Computed values

CsKPdGe2 (space group P-6m2), +2% biaxial strain in the (10-10) plane by SOGGA → volume 42 Å³/atom
CsZnGaF6 (space group P312, No. 149) by SevenNet-l3i5 (machine-learned potential) → bulk modulus 34 GPa
ZnLa3O (space group Pm-3m, No. 221), lattice fixed to that of MgLa3O by vdW-DF2 (remark: doubtful) → density of states within about 0.2 eV of the Fermi level 0.792 states/eV per atom
Y2Fe4SnSi3 (space group Amm2, No. 38) by DFT (r2SCAN) → lowest optical phonon at the zone centre (negative if imaginary) 107.5 cm⁻¹
Cu2As (space group Fm-3m, No. 225), lattice fixed to that of Rh2As by HSE12 → calculated band gap 0.0 eV
K2CaZn2Te4 (space group C2/m, No. 12), lattice fixed to that of K2CaCd2Te4 by hybrid DFT (HSE06) → calculated smallest direct gap 2.152 eV
SrCu2Zn (space group R-3m, No. 166) by SevenNet-l3i5 (machine-learned potential) → formation energy -0.2 eV/atom
ordered W0.5Mo0.5Pt (space group Cmmm, No. 65) by PBEsol+DMFT → largest lasting moment of a d shell in the paramagnet 0.138 μB, largest instantaneous moment of a d shell 1.749 μB, mass enhancement of the quasiparticles 1.055